Q: What does PET-OMAD-S+D3(BJ) (machine-learned potential) give for NiAs-type MgSe (space group No. 194) (-0.75% biaxial strain in the (0001) plane)?
A: The strain energy is 1.010 meV per atom and the direction-averaged in-plane stress σ<sub>ip</sub> (positive for tension) is -1.119 GPa.